Calculated properties

Q: What does HSEsol+SOC give for a (110)-oriented Ge₂STe surface (#11) (6.6 Å slab)?
A: The calculated smallest direct gap is 1.630 eV.

Q: What does DFT (r2SCAN) give for ZnAl2O4 (Cmcm)?
A: The formation energy is -2.78 eV per atom.
Experimentally, ZnAl2O4 (gahnite, Fd-3m) has a formation enthalpy of -493.6 kcal/mol, or -3.058 eV/atom (298 K).